Nb3W3C5 [Cm], -1.6% biaxial strain in the (001) plane
functional: r2SCAN meta-GGA
density of states within about 0.4 eV of the Fermi level: 0.411 states/eV per atom
energy relative to the unstrained cell: 8.218 meV/atom
mean in-plane stress, positive in tension: -6.987 GPa

HfZrPd2Al2 [P-62m], on the lattice of HfZrNi2Al2
functional: DFT (PBEsol)
density of states within about 0.4 eV of the Fermi level: 0.463 states/eV per atom

TiV2NbO8 [Pm], +1.5% uniaxial strain along [001]
functional: DFT-LDA
density of states within about 0.4 eV of the Fermi level: 0.350 states/eV per atom
spin polarisation near the Fermi level: 40.62 %
largest spin moment on one atom: 1.210 μB

W3Ti5C4 [R3m, no. 160], biaxial ε_∥ = -0.5%, (0001) plane
functional: DFT (PBEsol)
density of states within about 0.4 eV of the Fermi level: 0.673 states/eV per atom
energy relative to the unstrained cell: 0.822 meV/atom
mean in-plane stress, positive in tension: -2.064 GPa

VNb4HfN6 [P3m1, no. 156]
functional: DFT (PBE)
density of states within about 0.4 eV of the Fermi level: 0.529 states/eV per atom

WMo2VTe8 [Pmm2]
functional: rev-vdW-DF2
remark: doubtful
density of states within about 0.4 eV of the Fermi level: 0.322 states/eV per atom

AlFe6Zr4Sb [P-3m1, no. 164], alternating spin-up and spin-down (0001) planes
functional: WC
density of states within about 0.4 eV of the Fermi level: 0.790 states/eV per atom
largest spin moment on one atom: 1.580 μB

MoNb5N6 [Amm2, no. 38], +2% strain along [010], no Poisson relaxation
functional: DFT (PBE)
density of states within about 0.4 eV of the Fermi level: 0.242 states/eV per atom
energy relative to the unstrained cell: 7.117 meV/atom
uniaxial stress, positive in tension: 10.90 GPa

InB3P4 [Amm2]
functional: r2SCAN meta-GGA
density of states within about 0.4 eV of the Fermi level: 0.092 states/eV per atom

Re4S5Te3 [Pm, no. 6]
functional: vdW-DF-cx
density of states within about 0.4 eV of the Fermi level: 0.341 states/eV per atom

BiFe [Cmcm, no. 63]
functional: DFT (PBEsol)
remark: not the ground state
density of states within about 0.4 eV of the Fermi level: 1.196 states/eV per atom
largest spin moment on one atom: 2.112 μB

V5Ta2TiC4 [P3m1, no. 156], biaxial ε_∥ = -4.5%, (0001) plane
functional: r2SCAN meta-GGA
density of states within about 0.4 eV of the Fermi level: 0.483 states/eV per atom